{"formula": "gallium(II) selenide (GaSe)", "case": "two-dimensional crystal, lattice parameters set to GaS values", "xc": "LDA", "electron affinity χ [eV]": 3.63}
{"formula": "GeSSe", "case": "two-dimensional crystal", "xc": "GGA-PBE", "electron affinity χ [eV]": 5.39}
{"formula": "B₂NP", "case": "two-dimensional crystal, uniaxially strained by -0.8% along a shortest lattice vector", "xc": "LAK", "electron affinity χ [eV]": 2.90}
{"formula": "GaTe", "case": "sheet", "xc": "HSE06@PBE", "electron affinity χ [eV]": 3.64}
{"formula": "molybdenum(IV) selenide (MoSe₂)", "case": "two-dimensional crystal, uniaxial ΔL/L_0 = +2% along the in-plane direction orthogonal to a shortest lattice vector", "xc": "GGA-PBEsol", "electron affinity χ [eV]": 3.91}
{"formula": "tungsten(IV) selenide (WSe₂)", "case": "two-dimensional crystal, +1% in-plane biaxial strain", "xc": "r²SCAN+rVV10", "electron affinity χ [eV]": 3.83}
{"formula": "MoS₄W", "case": "two-dimensional crystal, +2.25% in-plane biaxial strain", "xc": "LDA", "electron affinity χ [eV]": 4.53}
{"formula": "BiSbTe3", "case": "sheet", "xc": "GGA-PBE", "electron affinity χ [eV]": 4.43}
{"formula": "PtSe₄Sn", "case": "two-dimensional crystal, uniaxial ΔL/L_0 = +1.2% along the in-plane direction orthogonal to a shortest lattice vector", "xc": "LDA", "electron affinity χ [eV]": 4.84}
{"formula": "hafnium disulphide (HfS₂)", "case": "two-dimensional crystal, lattice parameters set to TiS₂ values", "xc": "HSEsol", "electron affinity χ [eV]": 5.34}
{"formula": "BiGeSbTe₄", "case": "two-dimensional crystal, uniaxial strain of +4% in the sheet plane, transverse to the shortest primitive vector, no Poisson relaxation", "xc": "GGA-PBE", "electron affinity χ [eV]": 4.52}
{"formula": "boron monoarsenide (BAs)", "case": "two-dimensional crystal", "xc": "GGA-PBEsol", "electron affinity χ [eV]": 4.22}
{"formula": "HgS₂SbSe", "case": "two-dimensional crystal", "xc": "GGA-PBE", "electron affinity χ [eV]": 4.75}
{"formula": "AlGaIn₄S₆", "case": "two-dimensional crystal", "xc": "GGA-PBEsol", "remark": "doubtful", "electron affinity χ [eV]": 4.36}
{"formula": "Pt₄Se₁₀Sn", "case": "two-dimensional crystal, +1% in-plane biaxial strain", "xc": "GGA-PBEsol", "electron affinity χ [eV]": 4.46}
{"formula": "Tl2Ga2SeSTe2", "case": "sheet", "xc": "GGA-PBEsol", "remark": "doubtful", "electron affinity χ [eV]": 4.09}
{"formula": "MoTe₆W₂", "case": "two-dimensional crystal", "xc": "GGA-PBEsol", "electron affinity χ [eV]": 3.63}
{"formula": "Al₂SSe", "case": "two-dimensional crystal", "xc": "PBE0@PBE", "remark": "doubtful", "electron affinity χ [eV]": 3.44}
{"formula": "Ge4NH4Cl", "case": "sheet", "xc": "GGA-PBEsol", "remark": "doubtful", "electron affinity χ [eV]": 3.28}
{"formula": "gallium monosulfide (GaS)", "case": "two-dimensional crystal", "xc": "r²SCAN", "electron affinity χ [eV]": 3.70}
{"formula": "MgO₂Sn", "case": "two-dimensional crystal, +2% in-plane biaxial strain", "xc": "GGA-PBE", "electron affinity χ [eV]": 2.72}
{"formula": "HfSTe", "case": "two-dimensional crystal", "xc": "r²SCAN", "remark": "doubtful", "electron affinity χ [eV]": 4.56}
{"formula": "BaIn₂Te₄", "case": "two-dimensional crystal, lattice parameters set to BaBi₂Te₄ values", "xc": "LDA", "electron affinity χ [eV]": 5.27}
{"formula": "Hf₃Se₄Te₄Zr", "case": "two-dimensional crystal, +3% in-plane biaxial strain", "xc": "r²SCAN", "remark": "doubtful", "electron affinity χ [eV]": 4.73}
{"formula": "O₃SnTi", "case": "two-dimensional crystal, lattice parameters set to SnHfO₃ values", "xc": "GGA-PBEsol", "electron affinity χ [eV]": 3.45}
{"formula": "PdPtS₂Se₂", "case": "two-dimensional crystal", "xc": "HSE", "electron affinity χ [eV]": 4.11}
{"formula": "cadmium(II) iodide (CdI₂)", "case": "two-dimensional crystal, -0.8% in-plane biaxial strain", "xc": "GGA-PBEsol", "electron affinity χ [eV]": 3.84}
{"formula": "In₄SSeTe₂", "case": "two-dimensional crystal, uniaxially strained by +1.5% along a shortest lattice vector", "xc": "HSE06@PBE", "remark": "doubtful", "electron affinity χ [eV]": 4.15}
{"formula": "HfS₄Zr", "case": "two-dimensional crystal, uniaxial ΔL/L_0 = +3% along the in-plane direction orthogonal to a shortest lattice vector", "xc": "PBE+SOC", "electron affinity χ [eV]": 5.21}
{"formula": "Bi₂Sb₄Se₃Te₆", "case": "two-dimensional crystal, +1% in-plane biaxial strain", "xc": "r²SCAN", "electron affinity χ [eV]": 4.56}
{"formula": "ClPW", "case": "two-dimensional crystal, +4% in-plane biaxial strain", "xc": "GGA-PBEsol", "remark": "doubtful", "electron affinity χ [eV]": 5.54}
{"formula": "bismuth telluride iodide (BiTeI)", "case": "two-dimensional crystal, +0.75% in-plane biaxial strain", "xc": "HSE06@PBE", "remark": "doubtful", "electron affinity χ [eV]": 4.05}